DFT results

1. perovskite NdRhO3 [Pnma]: r²SCAN phonon free energy at 50 K 62 meV per atom, phonon free energy at 100 K 60 meV per atom, phonon free energy at 200 K 50 meV per atom, phonon free energy at 298 K 33 meV per atom, phonon free energy at 600 K -57 meV per atom, phonon free energy at 1000 K -233 meV per atom
2. perovskite BaHfS3: r²SCAN phonon free energy at 50 K 30 meV per atom, phonon free energy at 100 K 26 meV per atom, phonon free energy at 200 K 4 meV per atom, phonon free energy at 298 K -28 meV per atom, phonon free energy at 600 K -169 meV per atom, phonon free energy at 1000 K -415 meV per atom
3. Ba3InRhO6 [R-3c]: r²SCAN phonon free energy at 50 K 50 meV per atom, phonon free energy at 100 K 47 meV per atom, phonon free energy at 200 K 34 meV per atom, phonon free energy at 298 K 12 meV per atom, phonon free energy at 600 K -94 meV per atom, phonon free energy at 1000 K -293 meV per atom
4. LaTeF [P63/mmc]: r²SCAN phonon free energy at 50 K 27 meV per atom, phonon free energy at 100 K 22 meV per atom, phonon free energy at 200 K 0.0 meV per atom, phonon free energy at 298 K -34 meV per atom, phonon free energy at 600 K -179 meV per atom, phonon free energy at 1000 K -432 meV per atom
5. MgMn5O8 [#119]: r²SCAN+U phonon free energy at 50 K 69 meV per atom, phonon free energy at 100 K 68 meV per atom, phonon free energy at 200 K 60 meV per atom, phonon free energy at 298 K 46 meV per atom, phonon free energy at 600 K -33 meV per atom, phonon free energy at 1000 K -194 meV per atom
6. CsV(SO4)2 [#147]: r²SCAN+U phonon free energy at 50 K 90 meV per atom, phonon free energy at 100 K 87 meV per atom, phonon free energy at 200 K 77 meV per atom, phonon free energy at 298 K 60 meV per atom, phonon free energy at 600 K -24 meV per atom, phonon free energy at 1000 K -186 meV per atom
7. CsTiF4 [#129]: r²SCAN+U phonon free energy at 50 K 43 meV per atom, phonon free energy at 100 K 39 meV per atom, phonon free energy at 200 K 21 meV per atom, phonon free energy at 298 K -7 meV per atom, phonon free energy at 600 K -131 meV per atom, phonon free energy at 1000 K -354 meV per atom
8. BaSb2O6 [P-31m]: r²SCAN phonon free energy at 50 K 68 meV per atom, phonon free energy at 100 K 66 meV per atom, phonon free energy at 200 K 56 meV per atom, phonon free energy at 298 K 38 meV per atom, phonon free energy at 600 K -51 meV per atom, phonon free energy at 1000 K -224 meV per atom
9. MgCo3MnO8 [#5]: r²SCAN+U phonon free energy at 50 K 83 meV per atom, phonon free energy at 100 K 82 meV per atom, phonon free energy at 200 K 77 meV per atom, phonon free energy at 298 K 67 meV per atom, phonon free energy at 600 K 3 meV per atom, phonon free energy at 1000 K -136 meV per atom
10. CaBi2FeO6 [#146]: r²SCAN+U phonon free energy at 50 K 51 meV per atom, phonon free energy at 100 K 48 meV per atom, phonon free energy at 200 K 36 meV per atom, phonon free energy at 298 K 15 meV per atom, phonon free energy at 600 K -89 meV per atom, phonon free energy at 1000 K -284 meV per atom
11. BaGd2Se4 [#62]: r²SCAN+rVV10 phonon free energy at 50 K 21 meV per atom, phonon free energy at 100 K 15 meV per atom, phonon free energy at 200 K -11 meV per atom, phonon free energy at 298 K -49 meV per atom, phonon free energy at 600 K -209 meV per atom, phonon free energy at 1000 K -480 meV per atom
12. Ag2CuTaS4 [Pmn21]: r²SCAN phonon free energy at 50 K 32 meV per atom, phonon free energy at 100 K 25 meV per atom, phonon free energy at 200 K 1 meV per atom, phonon free energy at 298 K -33 meV per atom, phonon free energy at 600 K -180 meV per atom, phonon free energy at 1000 K -433 meV per atom
13. LuP3O9 [Cc]: r²SCAN phonon free energy at 50 K 97 meV per atom, phonon free energy at 100 K 95 meV per atom, phonon free energy at 200 K 87 meV per atom, phonon free energy at 298 K 72 meV per atom, phonon free energy at 600 K -4 meV per atom, phonon free energy at 1000 K -154 meV per atom
14. aragonite-type EuCO3: r²SCAN phonon free energy at 50 K 94 meV per atom, phonon free energy at 100 K 92 meV per atom, phonon free energy at 200 K 80 meV per atom, phonon free energy at 298 K 62 meV per atom, phonon free energy at 600 K -27 meV per atom, phonon free energy at 1000 K -194 meV per atom
15. tetragonal As2O5: r²SCAN phonon free energy at 50 K 84 meV per atom, phonon free energy at 100 K 83 meV per atom, phonon free energy at 200 K 76 meV per atom, phonon free energy at 298 K 64 meV per atom, phonon free energy at 600 K -8 meV per atom, phonon free energy at 1000 K -155 meV per atom
16. BiNiIO6 [P-31c]: r²SCAN phonon free energy at 50 K 65 meV per atom, phonon free energy at 100 K 63 meV per atom, phonon free energy at 200 K 53 meV per atom, phonon free energy at 298 K 35 meV per atom, phonon free energy at 600 K -54 meV per atom, phonon free energy at 1000 K -229 meV per atom
17. Ca3IrO6 [R-3]: r²SCAN phonon free energy at 50 K 63 meV per atom, phonon free energy at 100 K 62 meV per atom, phonon free energy at 200 K 54 meV per atom, phonon free energy at 298 K 38 meV per atom, phonon free energy at 600 K -48 meV per atom, phonon free energy at 1000 K -218 meV per atom
18. Cu2CdIn2Se5 [#8]: r²SCAN+rVV10 phonon free energy at 50 K 24 meV per atom, phonon free energy at 100 K 17 meV per atom, phonon free energy at 200 K -8 meV per atom, phonon free energy at 298 K -45 meV per atom, phonon free energy at 600 K -201 meV per atom, phonon free energy at 1000 K -468 meV per atom
19. inverse perovskite Tb3InN: r²SCAN phonon free energy at 50 K 30 meV per atom, phonon free energy at 100 K 25 meV per atom, phonon free energy at 200 K 2 meV per atom, phonon free energy at 298 K -31 meV per atom, phonon free energy at 600 K -176 meV per atom, phonon free energy at 1000 K -427 meV per atom
20. AgCoS2 [R-3m]: r²SCAN phonon free energy at 50 K 45 meV per atom, phonon free energy at 100 K 41 meV per atom, phonon free energy at 200 K 25 meV per atom, phonon free energy at 298 K 1 meV per atom, phonon free energy at 600 K -115 meV per atom, phonon free energy at 1000 K -327 meV per atom
21. half-Heusler NbCoGe: r²SCAN phonon free energy at 50 K 41 meV per atom, phonon free energy at 100 K 39 meV per atom, phonon free energy at 200 K 27 meV per atom, phonon free energy at 298 K 5 meV per atom, phonon free energy at 600 K -105 meV per atom, phonon free energy at 1000 K -309 meV per atom
22. trirutile Cr2WO6: r²SCAN+U phonon free energy at 50 K 77 meV per atom, phonon free energy at 100 K 76 meV per atom, phonon free energy at 200 K 70 meV per atom, phonon free energy at 298 K 58 meV per atom, phonon free energy at 600 K -14 meV per atom, phonon free energy at 1000 K -163 meV per atom
23. C6H6CuN2O4 [#15]: r²SCAN+rVV10 phonon free energy at 50 K 183 meV per atom, phonon free energy at 100 K 182 meV per atom, phonon free energy at 200 K 175 meV per atom, phonon free energy at 298 K 164 meV per atom, phonon free energy at 600 K 109 meV per atom, phonon free energy at 1000 K -4 meV per atom
24. CaB2O4(II): r²SCAN phonon free energy at 50 K 112 meV per atom, phonon free energy at 100 K 112 meV per atom, phonon free energy at 200 K 107 meV per atom, phonon free energy at 298 K 97 meV per atom, phonon free energy at 600 K 38 meV per atom, phonon free energy at 1000 K -87 meV per atom
25. Ca(PF6)F [#2]: r²SCAN phonon free energy at 50 K 71 meV per atom, phonon free energy at 100 K 69 meV per atom, phonon free energy at 200 K 59 meV per atom, phonon free energy at 298 K 42 meV per atom, phonon free energy at 600 K -45 meV per atom, phonon free energy at 1000 K -214 meV per atom
26. Cu2ZnSnS4 [P-42m]: r²SCAN phonon free energy at 50 K 36 meV per atom, phonon free energy at 100 K 32 meV per atom, phonon free energy at 200 K 14 meV per atom, phonon free energy at 298 K -14 meV per atom, phonon free energy at 600 K -141 meV per atom, phonon free energy at 1000 K -370 meV per atom
27. aurivilliusite (Hg2OI): r²SCAN+rVV10 phonon free energy at 50 K 26 meV per atom, phonon free energy at 100 K 16 meV per atom, phonon free energy at 200 K -16 meV per atom, phonon free energy at 298 K -58 meV per atom, phonon free energy at 600 K -231 meV per atom, phonon free energy at 1000 K -519 meV per atom
28. AuInSnSe3 [Cmcm]: r²SCAN+rVV10 phonon free energy at 50 K 19 meV per atom, phonon free energy at 100 K 12 meV per atom, phonon free energy at 200 K -18 meV per atom, phonon free energy at 298 K -59 meV per atom, phonon free energy at 600 K -228 meV per atom, phonon free energy at 1000 K -514 meV per atom
29. Sr2Al2SiO7 [#4]: r²SCAN phonon free energy at 50 K 80 meV per atom, phonon free energy at 100 K 79 meV per atom, phonon free energy at 200 K 71 meV per atom, phonon free energy at 298 K 56 meV per atom, phonon free energy at 600 K -22 meV per atom, phonon free energy at 1000 K -180 meV per atom
30. MgGaVO4 [#91]: r²SCAN+U phonon free energy at 50 K 75 meV per atom, phonon free energy at 100 K 74 meV per atom, phonon free energy at 200 K 69 meV per atom, phonon free energy at 298 K 57 meV per atom, phonon free energy at 600 K -14 meV per atom, phonon free energy at 1000 K -163 meV per atom
31. Sc2TeO6 [#150]: r²SCAN phonon free energy at 50 K 74 meV per atom, phonon free energy at 100 K 73 meV per atom, phonon free energy at 200 K 66 meV per atom, phonon free energy at 298 K 53 meV per atom, phonon free energy at 600 K -23 meV per atom, phonon free energy at 1000 K -178 meV per atom
32. sigma-Ta2Al: r²SCAN phonon free energy at 50 K 35 meV per atom, phonon free energy at 100 K 32 meV per atom, phonon free energy at 200 K 14 meV per atom, phonon free energy at 298 K -14 meV per atom, phonon free energy at 600 K -141 meV per atom, phonon free energy at 1000 K -368 meV per atom